Computed values

[GGA-PBEsol] InAlGa2Sb4 (Pmm2): G_H = 26.99 GPa, E_Hill = 68.37 GPa, maximum zone-centre vibrational frequency of the computational cell = 323.7 cm⁻¹, mixing enthalpy with respect to Pmm2 InGa3Sb4 and Pmm2 InAl3Sb4 = 3.508 meV/atom, Poisson's ratio (Voigt–Reuss–Hill average) = 0.267, H_V (empirical estimate) = 4.075 GPa
[GGA-PBEsol] (110) manganese aluminum surface (P4/mmm), 11.6 Å thin film: electron work function = 4.63 eV
[GGA-PBE] Ga4N2PAs (P3m1): density of states N(E) averaged over approximately E_F ± 0.4 eV = 0.088 states/eV per atom
[MACE-MPA-0 (machine-learned potential)] β-Mg2P2O7 (C2/m), neutral O vacancy (site 2 of 3), 33-atom cell, from the pure elements: energy of formation = 4.14 eV
[PBEsol+D3(BJ)] (110) cubic gallium(III) phosphide surface, 5.8 Å thin film: electron affinity = 5.07 eV; vs observed: electron affinity 3.45 eV (single crystal, (110) face, cleaved surface, approximate preliminary value, photoemission)
[GGA-PBEsol] ordered Sc0.5Al0.5N (R-3m), N_Al× center, 28-atom host supercell: average outward movement of the atoms coordinating the defect site = 0.113 Å, largest host-atom relaxation distance = 0.231 Å
[PBE+D3(BJ)] monoclinic AlBN2 (No. 8), zinc substitutional on boron (site 3 of 3), doped with 11.1% zinc: largest single-site spin moment (m_max) = 0.205 μ_B
[LDA] (10-10) TiHf2C3 surface (P-3m1), 8.3 Å thin film (remark: doubtful: it includes the strain energy of another functional's geometry): surface energy σ = 4.24 J/m^2
[GGA-PBEsol] (110) ordered Sc0.5In0.5N surface (P4/mmm), 9.1 Å thin film: surface energy σ = 1.04 J/m^2
[HSE06@PBE] (100) beta-gallia surface, 6.0 Å thin film: theoretical smallest direct gap = 3.986 eV; vs observed: bulk Ga2O3 (β, monoclinic, C2/m): smallest direct gap 4.76 eV
[PBE+rVV10L] hexagonal vanadium diboride, Fe_V center, 1 of 8 replaced (remark: doubtful: it includes the strain energy of another functional's geometry): substitutional energy = 2.26 eV
[LAK] LiBO2 (P21/c), (010) surface, 10.9 Å film (remark: doubtful: it includes the strain energy of another functional's geometry): surface energy σ = 0.78 J/m^2
[vdW-DF2] TaWCo6 (P-6m2): density of states N(E) averaged over approximately E_F ± 0.4 eV = 0.897 states/eV per atom
[PET-MAD-S 1.6 (machine-learned potential)] MgLi7 (Im-3m): bulk modulus B_0 = 14 GPa
[GGA-PBE] (110) ordered Hf0.5Zr0.5O2 surface (I41/a), 3.6 Å thin film: ionization potential (IP) = 6.17 eV
[r²SCAN] AlB3P4, sheet: electron affinity = 3.71 eV
[GGA-PBE] (10-10) LiMgP surface (P-62m), 11.3 Å thin film: ionization potential (IP) = 3.77 eV
[r²SCAN] Sn4S5Te3 (R3m): mean atomic volume = 27.9 Å³ per atom
[HSE06@PBE] ordered MgI1.25Br0.75 (Cm), atomically thin sheet, 1 layer thick: electron affinity = 2.33 eV
[r²SCAN] (100) ordered Hf0.5Zr0.5Si surface (Pmn21), 7.5 Å thin film (remark: doubtful: it includes the strain energy of another functional's geometry): surface energy σ = 1.91 J/m^2
[HSE] SnSSe (C2/m), atomically thin sheet, 1 layer thick: electron affinity = 4.99 eV
[rev-vdW-DF2] ordered Hf0.75Zr0.25Se2 (P2/m), atomically thin sheet, 1 layer thick: cleaving energy = 0.34 J/m^2
[PW91] ordered EuSe0.75S0.25 (Pm-3m): magnetic moment = 3.48 μB/atom
[SevenNet-l3i5 (machine-learned potential)] Zn2MgO3 (Cmc21): enthalpy of formation = -1.84 eV/atom